First-principles data

At the HSE12s level, Rb5SrK2Zn4Ge4 [P1] (closely spaced dopants) shows a computed widest gap near the Fermi level of 0.354 eV and a largest spin moment on one atom of 0.041 μB.
At the PBEsol level, V(Si)^{×} in Sn2GeSi [P-3m1] (vs. pure elements, 32 atoms/cell) shows a formation energy of -0.40 eV.